Simulation summary

methylated amorphous SiO2 (a model of SiOCH), with 2.8 Si-CH3 and 1.4 OH per nm², tetrakis(dimethylamido)hafnium adsorbed on a full inhibitor layer of bis(dimethylamino)dimethylsilane (bound by SiMe2(NMe2)2 + H* → SiC4H12N* + C2H7N; 0.7 per nm²), 1.45 nm² cell by ωB97M-V//r2SCAN+rVV10 (remark: not checked against measurements; one patch of a glass that a learned potential made; the slab may have a lower form) -> molecular ΔE_ads (negative for binding) -0.93 eV